DFT results

atomic N on mono-Cl-terminated Si(111), coverage 0.87 per nm² | r²SCAN+rVV10 (remark: a bond of the surface opens) | energy cost of deforming the surface to its adsorbed geometry 2.76 eV | interaction energy of adsorbate and substrate frozen in their adsorbed geometries -6.72 eV | nonlocal vdW term of the adsorption energy -0.11 eV | ΔZPE_ads 0.11 eV | highest harmonic vibrational frequency of the adsorbate 898 1/cm
interstitial H defect in the near-interface region of an Al2O3/4H-SiC(0001) stack, 3.7 Å into the amorphous Al2O3 from interface 1, the Si face, (0001), of 4H-SiC against Al2O3, bonded to 1 O at charge +1, bonded to 2 Al at charge -1 | DFT (r2SCAN) (remark: one site in one model; shallow levels aren't counted; its depth differs with its charge) | stable charge state in the p-type limit (EF at the top of the 4H-SiC valence band) 1 e | defect charge state with the Fermi level at the conduction band edge of 4H-SiC -1 e
bare (100)-oriented copper surface, ordered monolayer of the sulfonic acid C18H38O3S (R-SO3H → RSO3* + ½ H2, R = octadecyl), 3.94 molecules per nm², 1 per cell | rev-vdW-DF2 | number of gauche dihedrals in the tail chains 0 per cell | average number of bonds between adsorbate and surface, Nb 3 per molecule | mean O_ads–Cu_surf bond length 2.08 Å
cyclo[C(C(CH2)(CH3))CH(O)CHC(CH2)CHCH]* + O* → cyclo[C(C(CH2)2)CH(O)CHC(CH2)CHCH]* + OH* on Ru(0001) | optB88-vdW//rev-vdW-DF2 (remark: not checked against measurements) | energy of reaction with all species adsorbed separately 0.10 eV
baddeleyite (ZrO2), complex formed by O-site F and a H interstitial (F_O–H_i), charge +1, spin 1/2, on the O site with 3 Zr at a mean 2.09 Å, about C1 symmetry, nucleus: Zr with 7 O at 2.07 to 2.31 Å, 3.31 Å from the atom with the most spin | DD-PBE0 on HSE06 geometries (remark: not checked against measurements; this charge is never the stable one) | quadrupolar coupling constant of ⁹¹Zr -21.6 MHz
nitrogen atom replacing selenium in a free-standing 1T-SnSe2 monolayer | dielectric-dependent range-separated hybrid r²SCAN (remark: such values missed their lab check) | trap level Et − Ev (0/+1) 1.09 eV | trap depth Ec − Et (0/+1) 1.27 eV | ε(+1/0) vs. vacuum -5.96 eV | trap level Et − Ev (-1/0) 1.45 eV | trap depth Ec − Et (-1/0) 0.91 eV | ε(0/-1) vs. vacuum -5.59 eV
a-Al2O3 slab with 7.2 surface OH per nm², (1-ethyl-1,4-cyclohexadiene)(ethylbenzene)ruthenium adsorbed, 1.11 nm² cell | ωB97M-V//r²SCAN+rVV10 (remark: not checked against measurements; one patch of a glass that a learned potential made; the slab has a lower form) | adsorption energy for molecular (undissociated) adsorption, negative if favourable -1.34 eV
initially clean m-HfO2(001) with 2.8 HCl/nm² adsorbed (rearranged structure), 1.05 nm² cell | r²SCAN+rVV10 | average Bader charge, before surface modification, on surface Hf atoms that receive 1 added Cl 2.65 e | Q_Bader (mean, after modification) of surface Hf bonded to 1 added Cl 2.68 e | ⟨d(Hf–O)⟩ of the intact back bonds before modification for surface Hf bonded to 1 of the added Cl atoms 2.077 Å | avg. Hf-O back bond length, modified surface, intact bonds, surface Hf with 1 added Cl 2.118 Å
gas-phase reaction Al(CH3)3 + cyclo[NHSiH2NHSiH2] → Al(cyclo[NSiH2NHSiH2])(CH3)2 + CH4, second reactant: a molecular model of a silazane ring of two Si; surface modeled: silicon nitride | ωB97X-D3(BJ) (remark: a structure keeps a stray imaginary mode) | entropy of reaction at 298 K and 1 bar -27.8 J/(mol K) | ΣZPE(products) − ΣZPE(reactants) 2.1 kJ mol⁻¹
gas-phase reaction e + SOCl2 → SOCl + Cl⁺ + 2e | ωB97M-V//ωB97X-D3(BJ) (remark: not checked against measurements) | thermochemical threshold Eth(0 K) 15.15 eV
NH3 adsorbed on bare cubic TaN(100), distorted, coverage 0.65 per nm², intact | rev-vdW-DF2 (remark: the thin slab distorts; the surface is metastable, as it has a lower form) | shortest interfacial N-Ta bond, adsorbate N to substrate Ta 2.28 Å
GaN, Ga-site Sb (SbGa), charge +2, no free-carrier scattering, averaged over directions | HSE06 (partly with r²SCAN force constants) + T-matrix and Boltzmann transport (remark: the same calculation in r2SCAN missed its lab check on dopants that give free carriers; the defect's scattering is probably a little low) | lattice thermal conductivity (LTC) with 1 × 10^17 defects/cm^3 at T = 300 K 238 W/(m K) | lattice thermal conductivity κL (300 K, 1e18 defects/cm³) 237 W/(m K) | κ_lat(300 K) at a defect concentration of 1×10¹⁹ cm⁻³ 222 W/(m K) | lattice contribution to the thermal conductivity at 300 K with 1 × 10²⁰ defects per cm³ 153 W/(m K) | lattice thermal conductivity κL (300 K, 1e21 defects/cm³) 66.7 W/(m K)
orthorhombic LuZn2 in No. 74, r2SCAN structure, axes a < b < c | HSE06 + Boltzmann transport with a constant mean free path (remark: the same calculation in r2SCAN missed its lab check) | apparent charge-carrier density from the modulus of the mean Hall constant at 295 K 4.96 ×10²² cm⁻³ | Hall mobility μH at 295 K per nanometer of mean free path 0.888 cm2/V·s
W2C in P-31m, interstitial H, most stable site, H taken from H2 gas | PBEsol on rescaled r²SCAN geometries (remark: not checked against measurements) | heat of solution without zero-point correction 0.35 eV | heat of solution with the ZPE correction calculated in r2SCAN 0.32 eV
O_i in a-In-Ga-O (In:Ga = 3:1), at a site where it rests at charge 0 as a peroxide ion, with O bonded to Ga at 2.04 Å, In at 2.14 Å, and O bonded to In at 2.16 Å, In at 2.32 Å, In at 2.40 Å | hybrid DFT (HSE06) (remark: a learned potential made the glass; not checked against measurements, and a related check on crystals missed; a single hole may be bound too weakly; one site in one model) | trap depth Ec − Et (-1/0) -0.07 eV | trap depth Ec − Et (-2/-1) 0.99 eV | trap level Et − Ev (-1/0) 2.36 eV | trap level Et − Ev (-2/-1) 1.30 eV
gas-phase reaction Si(NEt2)(OMe)3 → SiH(OMe)3 + EtN=CHMe | PBE0-D3(BJ) (remark: not checked against measurements) | ΔH‡ (298 K), one step 294.6 kJ mol⁻¹ | single-step entropy of the transition state relative to the reactants at 298 K and 1 bar -25 J/(mol K)
attack by H2O2, with retention of its O–O bond, that ruptures the W–O bond of a WO2(OH)-OWO2OH cluster representing WO3 in aqueous medium, 3 further explicit waters, etchant at 1 mol/L, a path on which the metal first binds the new group | ωB97M-V/C-PCM//B3LYP-D4 (remark: this method missed its lab check; a lower path may exist; the metal has fewer neighbors than in many solids, so may react far more easily than its film; the metal may hold too few waters; ωB97M-V's barriers on metals are below measured ones; forms with a further bridge, which can be much lower, were left out) | Gibbs energy of activation at 25 °C taken as the largest increase from the reactants or any preceding minimum 78.8 kJ mol⁻¹ | base-10 logarithm of the per-bond Eyring rate in s⁻¹ at 25 °C and an etchant concentration of 1 mol L⁻¹ -1.0
alpha-quartz SiO2, complex formed by Si-site C and Si-site Ge (CSi–GeSi), charge +1, spin 1/2, about C1 symmetry, nucleus: Si with 4 O at 1.60 to 1.66 Å, 1.66 Å from the atom with the most spin | r²SCAN on HSE06 geometries | Voronoi spin population of the atom -0.008 electrons
W (110), bare, HfCl4 adsorbed on a full inhibitor layer of 2,2,6,6-tetramethyl-3,5-heptanedione (enol) (bound by Hthd → C11H19O2* + ½ H2; 1.3 per nm²), 1.48 nm² cell | transition-state theory on r²SCAN+rVV10 (remark: not checked against measurements; it binds more strongly between the inhibitors; rates may be too high at low temperature; with estimated vibrations) | Arrhenius activation energy of molecular desorption at 250 °C 0.44 eV | log10(ν_des / s⁻¹) for desorption of the intact molecule at 250 °C 16.5 | log10(k_des/s⁻¹) for molecular desorption at 150 °C 11.2 | log10(k_des/s⁻¹) for molecular desorption at 250 °C 12.2 | log10(k_des/s⁻¹) for molecular desorption at 350 °C 12.9
Ir(MeCp)(chd) adsorbed on Ir(111) precovered with 5.6 CO per nm², 1.61 nm² cell, chd: 1,3-cyclohexadiene | rev-vdW-DF2 (remark: this method missed its lab check on clean surfaces; includes a transfer of charge that depends on the cell, and is probably overstated) | E_ads (negative if bound) -0.95 eV
amorphous InGaZnO4 (cooled at 270 K/ps), In atom (neighbours O at 2.10, 2.11, 2.13 and 2.14 Å; nearest metal In at 3.12 Å; 2.18 Å from the defect) with the most spin in its sphere at an O vacancy (charge +1; the missing O was bonded to 2 In, 1 Ga and 1 Zn; nearest metals Ga at 1.9 Å, Zn at 2.0 Å, In at 2.2 Å, In at 2.3 Å and In at 3.7 Å) | LAK on r²SCAN geometries (remark: not checked against measurements; a learned potential made the glass; it may ionize in a larger cell; the isotropic part lacks core polarization; this form is never the stable one in HSE06) | isotropic hyperfine interaction with the indium-115 nucleus 1381 MHz | principal value of A(¹¹⁵In) with the smallest magnitude 1352 MHz | principal hyperfine parameter Aii of ¹¹⁵In (second largest in magnitude) 1355 MHz | ¹¹⁵In A-tensor principal value (largest by absolute value) 1437 MHz
vacancy-compensated K-doped ZrO2 (monoclinic, P21/c) with 6.25% K on cation sites and 4.69% vacancies on O sites, stress-free, one quasi-random Zr30K2O61 cell | DFT (LDA) (remark: not checked against measurements) | smallest pseudocubic lattice constant 5.072 Å | bpc (apc ≤ bpc ≤ cpc) 5.200 Å | longest pseudocubic lattice parameter 5.271 Å
Rh(111) with 1.0 Cl/nm² on the terrace, etch step *RhCl + *Cl → RhCl2(g) (the Rh is an adatom, and takes Cl from the terrace), 0.99 nm² cell | r²SCAN+rVV10 (remark: r2SCAN+rVV10's magnetism here may be an artefact) | qTS(Cl) of the reacting atom (Bader) -0.45 e
P on Ti's site in amorphous TiN, mean over sites | DFT (r2SCAN) (remark: not checked against measurements; a learned potential made the glass; some hops don't start from their lowest state; sites were chosen for an easy hop of the host's atom) | hopping barrier to a neighbouring vacant Ti site 1.00 eV